DFT results

r2SCAN+rVV10 predicts that triclinic AgZn<sub>3</sub>InS<sub>5</sub> (silver zinc indium sulfide) (space group #1) has a Wulff shape flatness of 1.21 and an area fraction of the dominant facet family in the Wulff shape of 20 %.

r2SCAN+U predicts that CeNiTeO6 (space group P42nm) has a Wulff shape flatness of 1 and a mean surface energy of the equilibrium morphology of 1.09 J/m2.

r2SCAN+rVV10 gives triclinic Bi<sub>14</sub>CrO<sub>24</sub> (bismuth chromium oxide) (space group #1) (remark: with most of the surface rearranged) a Wulff shape flatness of 1 and an area fraction of the dominant facet family in the Wulff shape of 21 %.